Calculated properties

MS1 predicts that a (100)-oriented Ag₂SrSbAs surface (space group #129) (11.5 Å film) has a vacuum work function of 4.11 eV.
rev-vdW-DF2 gives In₂Se₅ (space group #9) a ΔE_f of -0.33 eV/atom.
r2SCAN+SOC predicts that a (112̄0)-oriented PdPtLa₂ surface (space group #166) (4.2 Å film) has a vacuum work function of 3.20 eV.
DFT (r2SCAN) predicts that a (001)-oriented ScTe₂ surface (space group #71) (13.5 Å film) (remark: doubtful) has a density of states within about 0.2 eV of the Fermi energy of 0.418 states/eV per atom.